{"formula": "Al₂GaInN₄", "sg": "P3m1", "case": "+2% biaxial strain in the (11-20) plane", "xc": "DFT (PBEsol)", "volume [Å^3/atom]": 12}
{"formula": "Se₂MoO₉", "sg": "Cmmm", "case": "at 9 GPa", "xc": "MACE-MPA-0 (machine-learned potential)", "volume [Å^3/atom]": 13}